formula, system, method, remark, band position (harmonic approximation) [1/cm]
"hydroxylated α-cristobalite SiO2(101) (single silanols, 4.9 OH/nm²)", "band of the wag of CH2 bonded to C and Ru (mixed with the bend of OH bonded to Si; the lower in wavenumber of 2 such; one mode per cell) at the reacting site after the step O-H* + Ru(EtCp)(dmpd) → O-Ru(dmpd)* + EtCpH (dmpd = 2,4-dimethylpentadienyl), 1.6 nm² cell", GGA-PBEsol, such values missed their lab check in r2SCAN+rVV10; the product may have lower forms, 976